When Co2Cu (P-3m1) (-1% biaxial strain in the (0001) plane) is calculated with PBEsol, the volume is 10.6 Å³/atom.
When Al (aluminum) (Ia-3d) is calculated with optB86b-vdW, the density of states within about 0.2 eV of the Fermi level is 0.763 states/eV per atom.
When InBNAs (P3m1) is calculated with LAK (remark: doubtful: the cell's symmetry or starting geometry may have kept it from a lower structure), the density of states within about 0.4 eV of the Fermi level is 0.220 states/eV per atom.
We ran PBEsol on Ga<sub>2</sub>Al<sub>2</sub>SbAs<sub>3</sub> (Fmm2) (at a pressure of 1 GPa) and found that its volume is 23.9 Å³/atom.